First-principles data

With r2SCAN+rVV10, we obtain for monoclinic C₄H₆Cl₂CuN₂O₂ (Pc) a hole mass along the a-axis of 11 m_0, an effective hole mass along the ab-plane normal of 20 m_0 and a mh* (∥ b) of 34 m_0.
Calculations on rhombohedral ZnThN₂ (R3̄m) with r2SCAN meta-GGA yield an average volume per atom of 18.2 Å3/atom.
Calculations on hexagonal Ba₃MgH₈ (P6₃mc) with r2SCAN meta-GGA yield a mn* parallel to the (001) plane of 0.61 m_0 and a me*[001] of 0.76 m_0.
Calculations on tetragonal CrRh₂Pd (P4/mmm) with r2SCAN meta-GGA yield a minimum Cr–Rh interatomic distance of 2.61 Å and a nearest-neighbour Pd–Pd distance of 2.70 Å.
Calculations on trigonal Sr₆Pd₂Zn (P3̄1m) with r2SCAN meta-GGA yield an ε2 at 3 eV excluding the intraband (Drude) term of 2.9 and an ε2 at 5 eV excluding the intraband (Drude) term of 1.9.
With r2SCAN meta-GGA, we obtain for Pd7SnSb2As2 (I4/mmm) an ε2 at 0.5 eV excluding the intraband (Drude) term of 44, an ε2 at 0.75 eV excluding the intraband (Drude) term of 44, an ε2 at 1 eV excluding the intraband (Drude) term of 52, an ε2 at 1.25 eV excluding the intraband (Drude) term of 48, an ε2 at 1.5 eV excluding the intraband (Drude) term of 40 and an ε2 at 2 eV excluding the intraband (Drude) term of 23.
Calculations on V4N3 (I4/mmm) with r2SCAN meta-GGA yield an ε2 at 3 eV excluding the intraband (Drude) term of 13 and an ε2 at 5 eV excluding the intraband (Drude) term of 8.4.
With r2SCAN meta-GGA, we obtain for trigonal Rb₉Au₃O₂ (P3̄m1) a wavelength of the reflectance dip of 610 nm and a reflectance at the dip of 5 %.